Compound & Symmetry & System & Theory & Se–O nearest-neighbour bond length for charge +6 [Å] & Magnitude of the Se displacement from its lattice site for defect charge +6 [Å] & Se–O nearest-neighbour bond length for charge +4 [Å] & Magnitude of the Se displacement from its lattice site for defect charge +4 [Å] & Se–O nearest-neighbour bond length for charge +2 [Å] & Magnitude of the Se displacement from its lattice site for defect charge +2 [Å] \\
\hline
rhombohedral yttrium oxyfluoride & R3̄m & Se at the O position & HSE06 hybrid DFT & 1.70 & 2.24 & 1.82 & 1.95 & 1.83 & 0.39 \\
YAG (YAG) & - & Se at the O position & r2SCAN meta-GGA & 1.72 & 1.20 & 1.78 & 1.11 & 1.87 & 0.67 \\